orthorhombic CsCuS (No. 63); GGA-PBEsol; frequency of the lowest Γ-point optical mode (negative values denote imaginary frequencies): 32.87 cm-1
Cr2TiNbN4 (P1); HSE06 hybrid DFT; average DOS within approximately ±0.4 eV of the Fermi level: 0.173 states/eV per atom; highest spin moment of any atom: 2.484 μ_B
cubic Ti4Ni5Ag3Al4 (No. 215); r2SCAN+rVV10; formation energy per atom: -0.37 eV per atom
rhombohedral AuAlS2 (No. 166); SCAN; hole effective mass (harmonic mean over directions): 0.623 m₀
cubic BaSrTaNbO6 (No. 216); WC; calculated bandgap energy: 0.00 eV
orthorhombic YGe2NbO6 (No. 38); HISS; calculated minimum direct energy gap: 4.828 eV
Pd2Sn (Pnma), Mo substituting for Sn, 1 in 8; GGA-PBEsol; length of lattice vector a: 5.614 Å; unit cell dimension b: 4.175 Å; unit cell dimension c: 8.297 Å; mean dopant-site bond length (CN = 10): 2.726 Å; ΔV_atom/V_atom: -1.424 %
monoclinic W2Mo2Co(010) (No. 8), 9.4 Å thick layer; BEEF-vdW (remark: doubtful: it includes the strain energy of another functional's geometry); surface formation energy: 3.10 J m-2
Cu2In3Ga (P-4m2), neutral In-on-Ga antisite, 24-atom cell, from the pure elements; r2SCAN+D3(BJ)-ATM (remark: doubtful: it includes the strain energy of another functional's geometry); E_form: -0.13 eV
tetragonal TiNiAl5 (No. 123), silver-for-nickel substitution (Ag(Ni)), substituted fraction x = 1/4; r2SCAN meta-GGA; length of lattice vector a: 4.091 Å; unit cell dimension c: 6.537 Å; mean dopant-site bond length (CN = 8): 2.549 Å; ΔV_atom/V_atom: 2.763 %
orthorhombic UBN(100) (No. 63), 3.5 Å thick layer; HSE06 hybrid DFT; average DOS within approximately ±0.2 eV of the Fermi level: 0.646 states/eV per atom
Hf4InC2Sb, (11-20) film, about 8 Å thick (on the ordered crystal's own axes), with Bi for the outermost Sb; GGA-PBEsol; work function Φ: 3.71 eV